Simulation summary

According to r²SCAN, Na3ThF7 (space group Cm) has an average net Bader charge per Na atom of 0.91 e, an average net Bader charge per Th atom of 2.98 e and an average net Bader charge per F atom of -0.82 e. According to r²SCAN, La2AgZn2 (space group C2/m, No. 12) has a La 5d orbital occupancy per atom of 2.6, a normalized first moment of the occupied La 5d projected density of states about E_F of -1.60 eV, a La 4f orbital occupancy per atom of 0.1, a normalized first moment of the occupied La 4f projected density of states about E_F of -1.25 eV, an Ag 4d orbital occupancy per atom of 9.7 and a normalized first moment of the occupied Ag 4d projected density of states about E_F of -5.27 eV.